Simulation summary

Within vdW-DF-cx, Sc4GeTe7 in P-3m1 (remark: doubtful: it includes the strain energy of another functional's geometry) is found to have an E_form of -1.0 eV atom⁻¹.
LaYPt4Si4 in Cmmm was studied in SCAN (remark: doubtful: it includes the strain energy of another functional's geometry), where its E_form equals -1.3 eV atom⁻¹.
Ir2GeSi2 in I4/mmm was studied in r2SCAN (remark: doubtful: it includes the strain energy of another functional's geometry), where its E_form equals -0.2 eV atom⁻¹.
CdGeAs4O2 in P-6m2 was studied in MACE-MPA-0 (machine-learned potential) (remark: doubtful: it relaxed to a cell whose proportions differ from the given one's by over 8%), where its E_form equals 0.0 eV atom⁻¹.
ordered W0.5Mo0.5Te2 in P-6m2 was studied in SCAN (remark: doubtful: it includes the strain energy of another functional's geometry), where its E_form equals -0.1 eV atom⁻¹.
Sc2Fe17C3 in R-3m was studied in r2SCAN (remark: doubtful: it includes the strain energy of another functional's geometry), where its E_form equals 0.0 eV atom⁻¹.
ZnLa2TiO6 in R-3 was studied in MACE-MPA-0 (machine-learned potential), where its E_form equals -3.1 eV atom⁻¹.
Within PBE+U, Ho2Eu2C5 in Pbam is found to have an E_form of 0.0 eV atom⁻¹.
Within PBEsol, GeSi2N4 in Pm (remark: doubtful: it includes the strain energy of another functional's geometry) is found to have an E_form of -0.8 eV atom⁻¹.
Ca3SiTe in P-6m2 was studied in r²SCAN+SOC, where its E_form equals -0.9 eV atom⁻¹.
Ga4PAs3 in Cm was studied in rSCAN, where its E_form equals -0.5 eV atom⁻¹.
Within revPBE, BaHgTe2 in R-3m is found to have an E_form of -0.9 eV atom⁻¹.
Within RPBE, ZrTi3NbN5 in I4mm (remark: doubtful: it includes the strain energy of another functional's geometry) is found to have an E_form of -1.6 eV atom⁻¹.
Within r2SCAN, Pb2HgSeTe2 in I4mm is found to have an E_form of -0.4 eV atom⁻¹.
AgPt in P-6m2 was studied in PBE, where its E_form equals 0.0 eV atom⁻¹.
Within PBE, Pb3Ag3AsP2 in P-6 (remark: doubtful: it includes the strain energy of another functional's geometry) is found to have an E_form of 0.1 eV atom⁻¹.
Within LDA, Cu2TaNbO6 in R32 is found to have an E_form of -2.3 eV atom⁻¹.
Within LDA, Ge7C in P3m1 (remark: doubtful: it includes the strain energy of another functional's geometry) is found to have an E_form of 0.4 eV atom⁻¹.
VCoSi2 in P4/mmm was studied in r2SCAN, where its E_form equals -0.3 eV atom⁻¹.
AuScCl4 in C2/m was studied in PET-MAD-S 1.6 (machine-learned potential) (remark: doubtful: it includes the strain energy of another functional's geometry), where its E_form equals -1.6 eV atom⁻¹.
Within PBEsol, K2ZrWS6 in P4/mmm is found to have an E_form of -0.9 eV atom⁻¹.
Within MACE-MPA-0 (machine-learned potential), PbTiS4 in Cmmm is found to have an E_form of -0.5 eV atom⁻¹.
Mn3Fe3C in Fd-3m was studied in PBE, where its E_form equals 0.1 eV atom⁻¹.
HfZn2Ge in P4/mmm was studied in PBEsol, where its E_form equals -0.3 eV atom⁻¹.
Within revPBE, BaCaTiSnO6 in I-4 (remark: doubtful: it includes the strain energy of another functional's geometry) is found to have an E_form of -2.5 eV atom⁻¹.
La2CdSn in Amm2 was studied in RPBE, where its E_form equals -0.5 eV atom⁻¹.
Within PET-OMat-S (machine-learned potential), Ga4BiAs2Sb in Pmm2 is found to have an E_form of -0.1 eV atom⁻¹.
AgBiF4 in Cmmm was studied in RPBE, where its E_form equals -2.0 eV atom⁻¹.
dicopper oxide in Cmcm was studied in PBE, where its E_form equals -0.3 eV atom⁻¹. As measured, Cu2O (Pn-3m) has a formation enthalpy of -40 kcal/mol, or -0.578 eV/atom.
Sn5Ge4Pb in R3m was studied in SevenNet-l3i5 (machine-learned potential), where its E_form equals 0.1 eV atom⁻¹.
Within PBEsol, LaYSc2O6 in P-3m1 is found to have an E_form of -3.6 eV atom⁻¹.
NaPdGa6 in P4/mmm was studied in MACE-MPA-0 (machine-learned potential), where its E_form equals -0.3 eV atom⁻¹.